formula; symmetry; case; method; result
Sr4S3Se; P4/mmm; at 0.5 gigapascals; r²SCAN; volume per atom 28 Å³/atom
Sc2SeTe2; R-3m; +1.5% shear, axes [1-100] and [11-20]; rVV10; calculated smallest direct gap 0.903 eV
AuGeP; P3m1; -; PET-OMat-S (machine-learned potential); formation enthalpy 0.1 eV atom⁻¹
BaLaAgS2Se; Cmcm; -; DD-PBE0; calculated band-gap energy 2.8 eV